DFT results

amorphous SiO2 with 4.1 OH per nm², band of the O-H stretch of hydrogen-bonded OH bonded to Si (the 3rd highest in wavenumber of 3 such; one mode per cell) at the reacting site before the step O-H* + SiMe3Cl → O-SiMe3* + HCl, 1.5 nm² cell | r²SCAN+rVV10 (remark: not checked against measurements; one small patch, and a learned potential made the glass) | IR intensity per cell with the field normal to the surface 31 km/mol